DFT results

## Li2MgVO4 (P2/m)
r2SCAN+U results
ΔHf: -2.59 eV/atom